Simulation summary

crystal	space group	system	method	result
orthorhombic tin	Imma	biaxially strained by -1.5% in the (001) plane	LDA	DOS within ~0.2 eV of EF 0.435 states/eV per atom; average electron speed at the Fermi level 13.16 10⁵ m/s
tetragonal Fe2PtPd	P4/mmm	biaxially strained by -1% in the (100) plane	PBE	DOS within ~0.2 eV of EF 0.605 states/eV per atom; average electron speed at the Fermi level 4.294 10⁵ m/s; spin polarization near EF -49.08 %; highest spin moment of any atom 2.898 Bohr magnetons; E_strain 1.917 meV per atom; mean in-plane stress σ∥ (positive = tensile) -2.392 GPa